DFT results

reaction Al(C2H5)(EtCp)* → Al(C2H5)* + (EtCp)* on Al/Ir-terminated IrAl(110) by harmonic transition-state theory on optB88-vdW//rev-vdW-DF2 (remark: the same calculation in rev-vdW-DF2 missed its lab check on barriers; an adsorbate's ring lies on the surface, and has nearly left its metal) => log10 kf(200 °C) in s⁻¹ 10.0, log10 kf(300 °C) in s⁻¹ 10.7, log10 kf(400 °C) in s⁻¹ 11.1